Tc3YSi2 (Cmcm), spin-orbit: if heavy by isotropic Eliashberg theory in r²SCAN -> superconducting temperature by isotropic Eliashberg theory in r2SCAN, with any correction for spin-orbit coupling 2.2 K
Al2B5 (C2/m) by isotropic Eliashberg theory in r²SCAN -> superconducting temperature by isotropic Eliashberg theory in r2SCAN, with any correction for spin-orbit coupling 0.9 K
ZnNb2Zr2 (I4/mmm), spin-orbit: if heavy by isotropic Eliashberg theory in r²SCAN -> superconducting temperature by isotropic Eliashberg theory in r2SCAN, with any correction for spin-orbit coupling 9.5 K
Be3Al5B4 (P-43m), spin-orbit: if heavy by isotropic Eliashberg theory in r²SCAN -> superconducting temperature by isotropic Eliashberg theory in r2SCAN, with any correction for spin-orbit coupling 0.1 K
CoNb4Si (P4/mcc), spin-orbit: if heavy by isotropic Eliashberg theory in r²SCAN -> superconducting temperature by isotropic Eliashberg theory in r2SCAN, with any correction for spin-orbit coupling 6.2 K
Mo2CH (R-3m), spin-orbit: if heavy by isotropic Eliashberg theory in r²SCAN -> superconducting temperature by isotropic Eliashberg theory in r2SCAN, with any correction for spin-orbit coupling 12.1 K
Al4TiC4 (P-3m1), spin-orbit: if heavy by isotropic Eliashberg theory in r²SCAN -> superconducting temperature by isotropic Eliashberg theory in r2SCAN, with any correction for spin-orbit coupling 0.0 K
Al3Zn (Pm-3m), spin-orbit: if heavy by isotropic Eliashberg theory in r²SCAN -> superconducting temperature by isotropic Eliashberg theory in r2SCAN, with any correction for spin-orbit coupling 1.2 K